First-principles data

Calculations on the reaction Ni(acac)2(g) + SiCl4(g) + 5 H2(g) → NiSi(s) + 2 CH2CHCHCCH2(g) + 4 HCl(g) + 4 H2O(g) (acac: acetylacetonate) with CCSD(T) with measured sublimation enthalpies and rev-vdW-DF2's formation energy of the solid yield a reaction enthalpy at 298 K of 4.81 eV.
Calculations on P-site F in zinc-blende boron monophosphide (space group F-43m) with DD-RSH-CAM yield a distance from the F atom to its nearest neighbour, B (charge +2) of 1.46 Å and a displacement of the F atom from the lattice site (charge +2) of 0.50 Å.
Calculations on the reaction O-GaMe2* + glycol → O-GaMe(OCH2CH2OH)* + CH4 (co-reactant's ligand exchange; following O-H* + GaMe3 → O-GaMe2* + CH4; the grafted Ga is bonded to one O and one OH of the surface) on hydroxylated α-cristobalite SiO2(101) (single silanols, 4.9 OH/nm²) (A_cell = 1.63 nm²) with r²SCAN+rVV10 yield a lower bound on the transition state's imaginary frequency of 1237 cm-1.
With PBE0-D3(BJ)/SMD//B3LYP-D4, we obtain for the wet-etch step in which HF in water breaks the Hf-O bond of the HfO2 cluster model Hf(OH)3-OHf(OH)3 (etchant at 1 mol/L, no additional explicit waters, path with prior binding of the new group to the metal) (remark: this method missed its lab check; the change with temperature is unreliable; the metal has fewer neighbors than in many solids, so may react far more easily than its film; the metal may hold too few waters; ωB97M-V's barriers on metals are below measured ones; forms with a further bridge, which can be much lower, were left out) a log10 of the Eyring rate per bond in s⁻¹ (80 °C, 1 mol/L of etchant) of 3.7.
Calculations on a vacancy–Mg defect pair (Vac_Al–Mg_Al) in w-aluminium nitride (charge 0, spin 1, about Cs symmetry, nucleus: Al with 4 N at 1.87 to 1.88 Å, 5.11 Å from the atom with the most spin, mean of 2 alike) with DFT-HSE06 (remark: the ground state is unsure; may be spin-contaminated; the isotropic part lacks core polarization) yield a principal ²⁷Al hyperfine value (smallest in size) of -13.1 MHz, a principal ²⁷Al hyperfine value (middle in size) of -14.8 MHz and a principal ²⁷Al hyperfine value (largest in size) of -15.6 MHz.
With r²SCAN+rVV10 on rescaled r²SCAN geometries, we obtain for interstitial F in NbC (space group Fm-3m) (F takes a site of C and pushes that atom out, under 1 bar each of HF and H2, if no compound forms) (remark: not checked against measurements; the defect's cell may have distorted, which slightly raises its energy) a log10 of the solubility in F atoms per host atom (100 °C) of -57.5, a log10 of the solubility in F atoms per host atom (400 °C) of -33.3 and a log10 of the solubility in F atoms per host atom (800 °C) of -21.9.
Calculations on polar orthorhombic (Pca21) HfO2 with Sc on 12.5% of the cation sites and compensating vacancies on 3.12% of the O sites ((111) film at 0% biaxial strain, one quasi-random Hf28Sc4O62 cell, uniform polarization reversal with oxygen crossing the cation planes, through Pbcm) with DFT-r2SCAN (remark: not checked against measurements) yield a switching barrier of 167.5 meV per formula unit, an energy of the reversed state relative to the start, with the dopants left in place of 7.2 meV per formula unit and a spontaneous polarization (half the charge switched along c) of 70.7 μC/cm².
Calculations on the reaction Ru(acac)3(g) + 2 Al(CH3)3(g) → RuAl(s) + Al(acac)(CH3)2(g) + 5/2 CHCCCH(g) + 4 CO(g) + 21/2 H2(g) (acac: acetylacetonate) with ωB97M-V with measured sublimation enthalpies and rev-vdW-DF2's formation energy of the solid (remark: this method missed its lab check) yield a reaction enthalpy at 298 K of 12.60 eV.
With DFT-r2SCAN, we obtain for a Mg–Al defect pair (Mg_Ti–Al_Ti) in antiferrodistortive strontium titanium trioxide (in the q = -1 charge state) a Bader charge of Sr (mean over 3 atoms 4.8 Å from the defect's centre) of 1.62 e.
Calculations on the homogeneous gas-phase protolytic reaction between RuCl4 and N2H4 producing Ru(NH2NH)Cl3 and HCl with PW6B95-D3(BJ)//ωB97X-D3(BJ) (remark: the same calculation in ωB97M-V missed its lab check on transition metals' reaction enthalpies; a ground state's spin is unsure) yield a reaction enthalpy at 298 K of -60.2 kJ/mol.
Calculations on a vacancy–Li defect pair (Vac_Se–Li_Zn) in zinc-blende ZnSe (charge +1, C3v symmetry, local vibrational mode: the only one, 2-fold degenerate) with DFT-r2SCAN (remark: the structure may be metastable in r2SCAN) yield an isotope shift of the harmonic wavenumber (⁶Li in place of ⁷Li at the defect's Li) of 32.7 cm-1.
Calculations on an O vacancy with added N near the interface of monoclinic HfO2(001) on amorphous SiO2 (1.5 Å into the monoclinic HfO2 from interface 1) with DFT-r2SCAN (remark: one site in one model; a lower state of another sort isn't counted; not checked against measurements) yield a binding energy (positive if bound) relative to a free N atom (charge +2 before and after) of 3.17 eV and a binding energy (positive if bound) relative to a free N atom (Fermi level at mid-gap of monoclinic HfO2) of 6.23 eV.
With r²SCAN on HSE06 geometries, we obtain for a Si–Mg defect pair (Si_C–Mg_Si) in 4H-carborundum (4H polytype, charge -1, spin 1/2, on the quasi-cubic site of C and the quasi-cubic site of Si, about C3v symmetry, nucleus: C with 3 Si at 1.81 to 1.84 Å and 1 Mg at 2.03 Å, 3.17 Å from the atom with the most spin, mean of 3 alike) a net spin on the atom (in its Voronoi cell) of 0.065 electrons.
With r²SCAN+rVV10, we obtain for a C atom (in C5HF6O2; bonded to O and 2 C; one of 2 alike) of reacted hexafluoroacetylacetone (enol) (split into C5HF6O2 (on Cu) and H (on O)) on clean Cu2O(111) (adsorbed at a surface density of 0.81 × 10¹⁴ per cm²) (remark: another termination may be more stable; the surface is metastable, as it has a lower form; includes a rearrangement of the slab; other products may be lower) a bond length C-O of 1.26 Å, a shortest bond length C-C of 1.40 Å, a longest bond length C-C of 1.54 Å and a height above the adsorbate-free surface's top heavy atom of 2.0 Å.
Calculations on the P interstitial in Al7N8Sc (space group Cm) (alloy with an ordered atomic arrangement) with r²SCAN with HSE06 band edges (remark: a lower state may be missing; not converged with the cell's size; the host's gap may be too narrow) yield a transition level below conduction band (0/-1) of 1.96 eV.
With DFT-r2SCAN, we obtain for a La–La defect pair (La_Zr–La_Hf) in hafnium zirconate (HfZrO4) (space group Pc) (polar orthorhombic phase, alternating Hf/Zr (001) layers, charge state 0) (remark: such values missed their lab check) an initial-state O 1s binding-energy shift from the perfect crystal (one atom 3.2 Å from the defect's centre) of -0.27 eV, an initial-state O 1s binding-energy shift from the perfect crystal (one atom 3.3 Å from the defect's centre) of 0.11 eV, an initial-state O 1s binding-energy shift from the perfect crystal (one atom 3.7 Å from the defect's centre) of 2.88 eV, an initial-state O 1s binding-energy shift from the perfect crystal (one atom 3.8 Å from the defect's centre) of -0.27 eV, an initial-state O 1s binding-energy shift from the perfect crystal (one atom 3.9 Å from the defect's centre) of -0.40 eV and an initial-state O 1s binding-energy shift from the perfect crystal (one atom 4.0 Å from the defect's centre) of -0.12 eV.
With HSE06 + one-dimensional multiphonon theory, we obtain for Ga-site Nb in monoclinic gallium sesquioxide (Ga site type: 6 × O at mean 2.00 Å, spin polarization 0 μB at q = +2 and 1 μB at q = +1) (remark: from an extrapolated curve; other routes probably dominate; such values missed their lab check badly, and real capture can be far faster) a direct multiphonon capture cross-section at 300 K (electron capture at charge +2) of 8.5e-15 cm², a direct multiphonon capture cross-section at 150 K (electron capture at charge +2) of 1.8e-14 cm², a direct multiphonon capture cross-section at 450 K (electron capture at charge +2) of 5.1e-15 cm², a direct multiphonon capture coefficient at 300 K (electron capture at charge +2) of 1.9e-07 cm³/s and an activation energy of the capture cross-section near 300 K (electron capture at charge +2) of -0.03 eV.
Calculations on dissociation of adsorbed Si2Cl6 into SiCl2SiCl3* and Cl* on Si-terminated MoSi2(112) (tetragonal phase) bearing 1.8 C6H6 per nm² (slab cell with a surface area of 1.65 nm²) with rev-vdW-DF2 (remark: this method missed its lab check on clean surfaces' barriers; the clean surface's cell may differ in width; the clean surface's value is doubtful; it binds differently on the clean surface) yield an energy of the transition state less that on the clean surface, both relative to the gas of 0.16 eV.
With r²SCAN+rVV10, we obtain for a wurtzite-structured AlN(0001) thin film with ruthenium (0001) top and bottom electrodes shorted together (8 cation planes thick, hcp Ru strained to fit the film, abrupt single-domain model, with 1 N added for each outermost cation at its top interface, polarized away from the top interface, at the interface that the polarization points toward) (remark: not checked against measurements) an areal density of contacts from the film's Al to the electrode's Ru of 24.0 per nm², a shortest length of contacts from the film's Al to the electrode's Ru of 2.62 Å and a mean length of contacts from the film's Al to the electrode's Ru of 2.85 Å.
Calculations on As-site Cl in Al3As4In (space group P-43m) (alloy with an ordered atomic arrangement) with DFT-HSE06 yield a transition level above valence band (+2/0) of 1.24 eV and a transition level below conduction band (+2/0) of 0.92 eV.
Calculations on Al on Ti's site next to F on O's site in rutile TiO2 (space group P42/mnm) (charge +1, spin 1/2, about C1 symmetry, nucleus: O with 2 Ti at 1.87 to 2.03 Å and 1 Al at 1.93 Å, 2.66 Å from the atom with the most spin) with DFT-HSE06 yield an isotropic ¹⁷O hyperfine coupling a of -6.31 MHz, an axial ¹⁷O hyperfine coupling b (A∥ = a + 2b) of -5.27 MHz, a quadrupole coupling eQVzz/h of ¹⁷O of -2.04 MHz, a field-gradient asymmetry η of 0.85, a net spin on the atom (in its Voronoi cell) of 0.029 electrons and a net s spin on the atom (in its PAW sphere) of 0.001 electrons.
With DFT-r2SCAN, we obtain for an O atom (bonded to 2 In and 1 Ga; 3.93 Å from the defect) at an O vacancy (charge +2; the missing O was bonded to 2 In and 1 Ga; nearest metals Ga at 2.1 Å, In at 2.3 Å, In at 2.4 Å, In at 3.4 Å and In at 3.6 Å) in amorphous In-Ga oxide (In:Ga = 2:1) (remark: not checked against measurements; a learned potential made the glass; without the cell's charged background, about 0.2 eV higher per unit of positive charge; with the core hole its sign may differ) an initial-state O 1s binding-energy shift (relative to its element's mean in the defect-free film) of 0.22 eV and an initial-state O 1s binding-energy shift (relative to the same atom without the defect) of -0.13 eV.
Calculations on the aqueous cleavage of the Si-N bond of Si(OH)2F-NHSiH3 (a cluster model of silicon nitride) by HF2⁻ with NH4⁺ (3 further explicit waters, etchant at 1 mol/L, its parts already together, associative path) with ωB97M-V/SMD//B3LYP-D4 (remark: this method missed its lab check; ωB97M-V's Si-N barriers are far below those from measured etch rates) yield a gas-phase electronic part of the Gibbs energy barrier at 25 °C of -16.4 kJ/mol, a continuum solvation part of the Gibbs energy barrier at 25 °C of -19.0 kJ/mol, a zero-point part of the Gibbs energy barrier at 25 °C of 17.7 kJ/mol, a thermal enthalpy part of the Gibbs energy barrier at 25 °C of -5.6 kJ/mol and an entropic (-TΔS) part of the Gibbs energy barrier at 25 °C of 65.6 kJ/mol.
Calculations on an H atom (of a hydroxyl; nearest O at 0.983 and 2.09 Å; its O has Ga at 1.94 Å (which has 4 O), Zn at 2.04 Å (4 O), Zn at 2.10 Å (4 O)) at interstitial H (charge -1; as a hydroxyl; nearest metals Ga at 2.3 Å, Zn at 2.4 Å, Zn at 2.6 Å, Zn at 2.7 Å and Zn at 3.0 Å) in amorphous GaZnO_x (Ga/Zn = 1/2) with HSE06 on r²SCAN geometries (remark: such values missed their lab check, which had only other elements; a learned potential made the glass; metals trap two of the electrons, and in HSE06 such forms are almost never as stable as charge +1; includes a lasting rearrangement of the glass) yield a quadrupole coupling C_Q of ²H of 0.249 MHz and a field-gradient asymmetry η of 0.02.